Calculations on the fragmentation of surface-bound Mo(HF)(NH) into surface-bound Mo(NH) and HF on the (001) face of beta-Mo2N terminated by molybdenum and nitrogen with rev-vdW-DF2 yield a Mo-F distance in the transition state (breaking bond) of 3.18 Å, a magnitude of the transition state's imaginary frequency (rigid slab) of 90 cm-1, a net Bader charge on the adsorbate in the transition state of -0.46 e and a zero-point correction to the forward barrier of 0.02 eV.

With rev-vdW-DF2, we obtain for MoO2F2(a) → MoO2F(a) + F(a) on the Mo(110) surface with a preadsorbed hydrogen density of 10.7 atoms/nm² (A = 1.12 nm²) a Mo-F distance in the transition state (breaking bond) of 2.56 Å, a magnitude of the transition state's imaginary frequency (rigid slab) of 52 cm-1, a net Bader charge on the adsorbate in the transition state of -1.98 e and a zero-point correction to the forward barrier of -0.03 eV.

With rev-vdW-DF2, we obtain for the reaction MoF5* → MoF4* + F* on Si-terminated Mo3Si(110) (remark: further bonds break past the saddle) a Mo-F distance in the transition state (breaking bond) of 2.96 Å, a magnitude of the transition state's imaginary frequency (rigid slab) of 60 cm-1, a net Bader charge on the adsorbate in the transition state of -2.37 e and a zero-point correction to the forward barrier of -0.02 eV.